compound  space group  case  theory  remark  calculated smallest direct gap [eV]  experimental value
rock salt CaO  Fm-3m, #225  -  HSE06  -  5.734  smallest direct gap = 6.88 eV (NaCl structure, 2 K, at X)
SiC2N4  Pn-3m, #224  +1.2% biaxial strain parallel to (111)  DD-PBE0  doubtful: the step to a band edge, which was taken from another method's bands, may not hold here  7.279  -